DFT results

heavily silicon-doped InAlP$_{2}$ (P-4m2) with 12.5% indium-site substitution (1.4×10²¹ cm⁻³), periodically doped ordered alloy, neutral impurities, r2SCAN cell parameters from before doping, excluding SOC; LAK on r2SCAN geometries (remark: the same calculation in HSE06 missed its lab check); optical effective mass (undoped host with as many electrons in rigid bands): 0.489 m_e; unscreened plasma energy (undoped host with as many electrons in rigid bands): 1.96 eV